Computed values

Formula & Case & Functional & Remark & Initial-state O 1s binding-energy shift (relative to its element's mean in the defect-free film) [eV] & Initial-state O 1s binding-energy shift (relative to the same atom without the defect) [eV] \\
\hline
amorphous InGaZnO4 & O atom (bonded to 2 In and 2 Zn; 3.68 Å from the defect) at an O vacancy holding one H (charge -1; as H on metal; the missing O was bonded to 3 In and 1 Zn; nearest metals Zn at 1.5 Å, Zn at 1.7 Å, Zn at 1.8 Å, Zn at 2.4 Å and Zn at 3.2 Å) & r2SCAN & not checked against measurements; a learned potential made the glass; metals trap two of the electrons, and in HSE06 such forms are almost never as stable as charge +1; includes a lasting rearrangement of the glass; without the cell's charged background, about 0.2 eV higher per unit of positive charge; with the core hole its sign may differ & -0.09 & -0.20 \\